r2SCAN+rVV10 run on Sc₂Ni₂Te₅ (R3̄m) finished: E_form = -0.84 eV atom⁻¹
r2SCAN run on Mg3In2N4 (Pna21), no spin finished: E_form = -0.51 eV atom⁻¹
r2SCAN run on CaV2P2 (I4/mmm) finished: E_form = -0.97 eV atom⁻¹
r2SCAN run on CoBeB (Pna21) finished: E_form = -0.11 eV atom⁻¹
r2SCAN run on ScRh3O6 (Pca21) finished: E_form = -1.61 eV atom⁻¹
r2SCAN+rVV10 run on ReInS₃ (R3) finished: E_form = -0.53 eV atom⁻¹
r2SCAN+rVV10 run on Nd3TiSb5 (P63/mcm) finished: E_form = -1.08 eV atom⁻¹
r2SCAN+rVV10 run on CuPI₅ (P1̄) finished: E_form = -0.06 eV atom⁻¹
r2SCAN run on Ru₃ThB₂ (P6/mmm) finished: E_form = -0.55 eV atom⁻¹
r2SCAN+rVV10 run on Au₅Ti₂As₂ (Cmcm) finished: E_form = -0.43 eV atom⁻¹
r2SCAN run on GaGdO₂ (P2₁) finished: E_form = -2.72 eV atom⁻¹
r2SCAN run on Sr2CuO3 (Immm) finished: E_form = -2.32 eV atom⁻¹
r2SCAN+rVV10 run on PtSnS2 (P21/c) finished: E_form = -0.42 eV atom⁻¹
r2SCAN run on Ag₄CaO₃ (P1̄) finished: E_form = -0.89 eV atom⁻¹
r2SCAN run on GaAuCaO₄ (P2₁/c) finished: E_form = -1.76 eV atom⁻¹
r2SCAN run on HfY₂O₅ (C2/m) finished: E_form = -3.83 eV atom⁻¹
r2SCAN run on Bi₃Mg₅Ca (P312) finished: E_form = -0.44 eV atom⁻¹
r2SCAN+rVV10 run on InZn₃AsTe₃ (Pmm2) finished: E_form = -0.48 eV atom⁻¹
r2SCAN run on NbAuSn2 (P-1) finished: E_form = -0.07 eV atom⁻¹
r2SCAN run on ScFeOs2 (Fm-3m) finished: E_form = 0.02 eV atom⁻¹
r2SCAN run on La3ZrN4 (C2/c) finished: E_form = -1.62 eV atom⁻¹
r2SCAN+U run on V₂RuO₅ (C2) finished: E_form = -2.05 eV atom⁻¹
r2SCAN run on CaCO₃ (Cmcm) finished: E_form = -2.33 eV atom⁻¹; vs observed: CaCO3 (calcite, R-3c): formation enthalpy -289.5 kcal/mol, or -2.511 eV/atom (298 K)
r2SCAN run on BiGaZr₅ (P6₃/mmc) finished: E_form = -0.20 eV atom⁻¹